Computed values

AlBN2 (P-6m2), at 4 GPa; PBE+D3(BJ) (remark: without LO-TO splitting); highest zone-center phonon: 1256 cm⁻¹
BaSrZr2O6 (Amm2), +3% biaxial strain in the (010) plane, other dimensions held; DFT-PBE; mean in-plane stress, positive in tension: 8.264 GPa
B1 InN; PBE+D4; density of states within about 0.2 eV of the Fermi level: 0.020 states/eV per atom
ordered K₀.₅Na₀.₅GaTe₂ (I422); GW (G0W0 from PBE); theoretical band gap: 1.10 eV
PbGeO₂ (Cm), same cell size and shape as SnGeO₂; rev-vdW-DF2 (remark: doubtful); hole mass (harmonic mean over directions): 1.761 m_e
TaV₄WC₆ (P-6), biaxial ε∥ = -0.8%, (0001) plane; DFT-r2SCAN; lattice constant a: 4.970 Å; lattice constant c: 5.469 Å; density: 9.093 g/cm³; mean distance to the nearest neighbour: 2.131 Å; shortest distance from W to its first shell of neighbours: 2.133 Å; longest distance from W to its first shell of neighbours: 2.133 Å
Zn8S5Se3 (P3m1), +2% uniaxial strain along [1-100]; DFT-r2SCAN; lattice constant a: 3.931 Å; lattice constant c: 25.33 Å; density: 4.571 g/cm³; mean distance to the nearest neighbour: 2.360 Å; shortest distance from Se to its first shell of neighbours: 2.417 Å; longest distance from Se to its first shell of neighbours: 2.458 Å
zinc-blende GaAs (F-43m), biaxial ε∥ = +3%, (001) plane; GFN1-xTB (tight binding); lowest optical phonon at the zone centre (negative if imaginary): 200.2 cm⁻¹
Ca₃PSb (Pmm2); DFT-PBEsol; lattice constant a: 4.566 Å; lattice constant b: 5.253 Å; lattice constant c: 7.021 Å; density: 2.692 g/cm³; mean distance to the nearest neighbour: 2.902 Å; shortest distance from P to its first shell of neighbours: 2.837 Å
MoTa₂ (P-3m1); DFT-PBE (remark: without LO-TO splitting); highest zone-center phonon: 195 cm⁻¹
WGe₂ (I4/mmm), same cell size and shape as WSi₂; DFT-PBEsol; mean distance to the nearest neighbour: 2.590 Å; mean distance from the Ge site to its 10 nearest neighbours: 2.616 Å
RbLaHf₂O₆ (P4/mmm); DFT-PBE (remark: doubtful); electron effective mass: 1.10 electron masses